Within r2SCAN, a substitutional boron impurity at the nitrogen site (next to 1 Hf and 5 Zr) in Hf3N5Zr2 [#139] (1/25 substitution) is found to have an energy of substitution of 2.23 eV.
Within r2SCAN+rVV10, a neutral manganese vacancy in HgMnSe2 [#194] (pure-element reservoirs, 32-atom supercell) is found to have a formation enthalpy of 3.94 eV.
Within optPBE-vdW, neutral hydrogen in an interstitial position in Au11CuSr [#2] (26-atom supercell) is found to have a density of electronic states g(E) within roughly 0.4 eV on either side of the Fermi level of 0.263 states/eV per atom.
AlInZr2 [#47] was studied in r2SCAN, where its lattice parameter a equals 3.103 Å, its b lattice parameter equals 4.317 Å, its c equals 6.159 Å, its theoretical density equals 6.527 g/cm3, its mean nearest-neighbour (NN) spacing equals 3.024 Å and its minimum atomic pair distance r_min equals 2.985 Å.